Calculated properties

With WC, we obtain for rock-salt cesium bromide in Fm-3m, No. 225 (remark: doubtful: it includes the strain energy of another functional's geometry) a total energy with respect to the CsCl structure type of -5.35 meV per atom.